Computed values

Task: estimate the r2SCAN result for a neutral interstitial O atom (O$_{\mathrm{i}}$) in tetragonal Ag4 Al3 Ca2 Zn1 (space group P-4m2, tetragonal) (30 atoms per supercell).
Answer: density of states within about 0.4 eV of the Fermi level 0.416 states/eV per atom

Q: What does HSE06 give for the (001) surface of TaNi4P2 (space group P42/mnm) (5.2 Å film)?
A: The density of states within about 0.2 eV of the Fermi level is 0.471 states/eV per atom.

Q: What does PET-OMat-S (machine-learned potential) give for cubic Co2 Cu1 Nb1 (space group Fm-3m, cubic) (remark: without LO-TO splitting)?
A: The highest zone-center phonon frequency is 236 cm⁻¹.

Q: What does r²SCAN+rVV10+SOC give for rhombohedral Pb2 S1 Te1(11-20) (space group R3m, rhombohedral) (12.8 Å thick film)?
A: The electron affinity is 3.77 eV.

Task: estimate the HSE06 result for rhombohedral Li2 Mg1 N2 Zn1(11-20) (space group R3m, rhombohedral) (6.9 Å thick film).
Answer: calculated band gap 1.74 eV

Q: What does MS2 give for Mo substituting for Ta in TaCr2 (space group Fd-3m) (12.5% Mo)?
A: The density of states within about 0.4 eV of the Fermi level is 1.001 states/eV per atom.

Q: What does r²SCAN+SOC give for a substitutional Lu impurity at the Y site (LuY) in orthorhombic Pt1 Rh1 Si2 Y1 (space group Cmme, orthorhombic) (1/6 substitution)?
A: The substitution energy is 0.37 eV.

Q: What does SevenNet-l3i5 (machine-learned potential) give for a neutral interstitial H atom (H$_{\mathrm{i}}$) in tetragonal cupric oxide (space group I4/m, tetragonal) (32-site supercell, μ_O at the O-rich limit)?
A: The formation energy is -0.21 eV.

Task: estimate the PET-OMAD-S (machine-learned potential) result for monoclinic Ir2 Rh1 V1 Y2 (space group C2/m, monoclinic).
Answer: formation energy -0.73 eV per atom

Task: estimate the PET-OMat-S (machine-learned potential) result for trigonal Al1 Cu6 Y2 (space group P-3m1, trigonal).
Answer: elastic constant C44 34.08 GPa, Poisson's ratio (Hill average) 0.392, longitudinal speed of sound in a polycrystal 4.313 km/s, transverse speed of sound in a polycrystal 1.820 km/s and elastic Debye temperature 242.1 K

Q: What does r²SCAN+rVV10 give for rhombohedral I6 Na2 Tc1 (space group R-3, rhombohedral)?
A: The lattice constant a is 7.500 Å, the lattice constant c is 18.83 Å, the density is 4.915 g/cm³, the mean distance to the nearest neighbour is 2.810 Å and the mean spacing of the layers is 6.278 Å.

Task: estimate the HSE06 result for a substitutional Pb impurity at the Mg site (PbMg) (next to 4 Hf and 8 In) in monoclinic Hf1 In4 Mg3 (space group C2/m, monoclinic) (1/12 substitution).
Answer: substitution energy 0.58 eV

Task: estimate the r2SCAN result for a substitutional Ta impurity at the Sc site (TaSc) (site 3 of 3) in monoclinic Ru6 Sc5 Zr1 (space group C2/m, monoclinic) (1/10 substitution).
Answer: lattice constant a 7.834 Å, lattice constant b 13.57 Å, lattice constant c 4.527 Å, mean distance from the doped site to its 8 nearest neighbours 2.711 Å and change in volume per atom -0.402 %

Q: What does r2SCAN give for tetragonal Ga4 Hf1 Zn2 Zr1 (space group I4/mmm, tetragonal)?
A: The bulk modulus is 116 GPa.

Task: estimate the r2SCAN result for a neutral Y monovacancy (VY) in cubic Ni6 Sn1 Y12 (space group Im-3, cubic) (38-atom cell, μ$_{i}$ = μ$_{i}$(pure element)).
Answer: formation energy 2.62 eV

Task: estimate the PBEsol+DMFT result for monoclinic Ba2 O9 V3 (space group P2$_{1}$, monoclinic).
Answer: largest lasting moment of a d shell in the paramagnet 0.994 μB and largest instantaneous moment of a d shell 1.575 μB

Q: What does r²SCAN+rVV10 give for trigonal Hf1 Pt1 Te4 (space group P-3m1, trigonal) (remark: doubtful)?
A: The density of states within about 0.4 eV of the Fermi level is 0.214 states/eV per atom.

Task: estimate the HSE12 result for rhombohedral Mo4 Nb1 Ta2 Ti1(11-20) (space group R-3m, rhombohedral) (9.0 Å thick film).
Answer: work function 4.73 eV

Q: What does r2SCAN give for Ge substituting for Bi in Cs2Sr2AsBi (space group P4mm) (1 in 4) (remark: doubtful)?
A: The largest spin moment on one atom is 0.487 μB.

Q: What does r2SCAN give for a neutral In vacancy (site 1 of 2) in Mg7In4Sn (space group P-3m1) (48-atom cell, from the pure elements) (remark: doubtful)?
A: The formation energy is 1.06 eV.

Task: estimate the PBEsol result for monoclinic Ge2 In4 Sr3(010) (space group C2/m, monoclinic) (4.6 Å thick film).
Answer: work function 3.23 eV

Task: estimate the PBEsol result for tetragonal Au8 Co1(100) (space group I4/mmm, tetragonal) (8.7 Å thick film) (remark: not the ground state).
Answer: work function 5.09 eV

Q: What does PBEsol give for a neutral As-on-Cu antisite defect (AsCu) (4-fold site) in tetragonal As4 Au1 Cu3 La2 (space group P-4m2, tetragonal) (40 atoms per supercell)?
A: The mean outward shift of the defect site's first shell of neighbours is 0.282 Å and the largest shift of a host atom is 0.290 Å.

Q: What does HSE06 give for a neutral Mo-on-Nb antisite defect (MoNb) in orthorhombic Ag1 Mo5 Nb1 Pt1 (space group Pmm2, orthorhombic) (32-atom cell, μ$_{i}$ = μ$_{i}$(pure element)) (remark: doubtful: it includes the strain energy of another functional's geometry)?
A: The formation energy is 0.54 eV.